* As substitution for Si at the (112)[1$\bar{1}$0] symmetric tilt GB in C11b-type MoSi$_{2}$, Si-site substitution at the site of greatest compression, GB area per solute 0.82 nm²: DFT (r2SCAN) (remark: not checked against measurements) segregation energy relative to a substitutional site in bulk MoSi$_{2}$ (negative = favorable segregation) 0.08 eV